Calculated properties

DFT-r2SCAN gives Sn₃AsTe₂ in C2/m, monoclinic an a of 13.94 Å, a b-axis length of 6.102 Å, a c-axis length of 4.319 Å, a calculated density of 6.524 g cm⁻³, a ⟨dNN⟩ of 2.979 Å and a conventional unit cell angle β of 108.0 °. DFT-PBEsol gives Bi_Gd in M-type GdTaO₄ in C2/c, monoclinic (1 in 4) an a of 7.016 Å, a b-axis length of 11.06 Å, a c-axis length of 5.063 Å, an average distance from the impurity site to the 8 nearest atoms of 2.434 Å and a relative change in volume per atom of 1.260 %. DFT-r2SCAN predicts that the hafnium zirconium palladium antimonide Hf₃Zr₃PdSb₂ in P31m, trigonal has an a of 7.791 Å and a c-axis length of 3.690 Å. DFT-r2SCAN predicts that Zr substituting for Ti in L12 TiPt3 in Pm-3m (1 in 8) has an a of 3.934 Å, an average distance from the impurity site to the 12 nearest atoms of 2.818 Å and a relative change in volume per atom of 1.035 %. DFT-HSE06 gives the cesium zinc iodide CsZnI₃ in C2/m, monoclinic an a of 13.51 Å, a b-axis length of 10.96 Å, a c-axis length of 6.411 Å, a calculated density of 4.060 g cm⁻³, a ⟨dNN⟩ of 2.882 Å and a conventional unit cell angle β of 93.47 °. DFT-r2SCAN gives Li_Pd in L12 TiPd₃ in Pm-3m, cubic (1 in 24) an a of 3.889 Å, an average distance from the impurity site to the 12 nearest atoms of 2.739 Å and a relative change in volume per atom of -0.281 %. DFT-r2SCAN predicts that mixed-valence perovskite CsAuBr₃ has an a of 7.794 Å, a c-axis length of 11.50 Å, a calculated density of 5.417 g cm⁻³, a ⟨dNN⟩ of 2.762 Å and an average Br nearest-neighbor distance of 2.474 Å. Experiment gives CsAuBr3 (I4/mmm) a = 7.759, c = 11.308 Å (tetragonal distorted perovskite, powder X-ray diffraction). DFT-r2SCAN gives Co_Cu in La-Y-Cu compound LaYCu₂ in Fm-3m, cubic (1 in 16) an a of 7.106 Å, an average distance from the impurity site to the 8 nearest atoms of 3.002 Å and a relative change in volume per atom of -0.681 %. DFT-r2SCAN predicts that Cl_Se (site 4 of 4) in Mg₃Pb₄S₃Se₄ in Cm, monoclinic (1 in 12) has an a of 6.981 Å, a b-axis length of 3.991 Å, a c-axis length of 24.48 Å, an average distance from the impurity site to the 6 nearest atoms of 3.024 Å and a relative change in volume per atom of -0.260 %. DFT-r2SCAN gives the copper indium hafnium oxide CuInHfO₄ in Pmc2₁, orthorhombic an a of 3.228 Å, a b-axis length of 10.02 Å and a c-axis length of 5.483 Å. DFT-r2SCAN gives the hafnium zirconium nitride Hf₂ZrN in Pnna, orthorhombic an a of 5.611 Å, a b-axis length of 5.155 Å and a c-axis length of 9.807 Å. DFT-r2SCAN predicts that the yttrium chromium manganese oxide Y₂CrMnO₆ in P2₁/c, monoclinic (remark: not the ground state) has an a of 5.297 Å, a b-axis length of 5.670 Å and a c-axis length of 9.034 Å. DFT-r2SCAN predicts that Ru_Ir in lanthanum iridium oxide La₃IrO₇ in Cmcm, orthorhombic (1 in 4) has an a of 11.25 Å, a b-axis length of 7.446 Å, a c-axis length of 7.620 Å, an average distance from the impurity site to the 6 nearest atoms of 1.976 Å and a relative change in volume per atom of -0.064 %. DFT-PBEsol gives a (10-10) film of GdLa2O3 (about 9 Å thick (on the ordered crystal's own axes)) an a of 3.523 Å, a b-axis length of 8.761 Å, a ⟨dNN⟩ of 2.359 Å and a vertical distance between the top and bottom atoms of 7.933 Å. DFT-r2SCAN gives Zr_Ti in Ti-V-Fe-Co compound TiVFeCo in F-43m, cubic (1 in 8) (remark: doubtful) an a of 5.900 Å, an average distance from the impurity site to the 8 nearest atoms of 2.626 Å and a relative change in volume per atom of 1.678 %. DFT-r2SCAN predicts that Pb_W in tungsten germanide WGe₂ in I4/mmm, tetragonal (11.1% Pb) has an a of 3.385 Å, a c-axis length of 8.321 Å, an average distance from the impurity site to the 10 nearest atoms of 2.884 Å and a relative change in volume per atom of 5.546 %.